Q: What does DFT-r2SCAN give for 8H-SiC?
A: The cohesive energy is 6.44 eV atom⁻¹ and the crystallographic density D_x is 3.22 g/cm3.
Experiment gives SiC (moissanite (hexagonal), P63mc) a density of 3.2 g/cm³. Experiment gives SiC (phase not stated) a cohesive energy of 283 kcal/mol (heat of vaporization).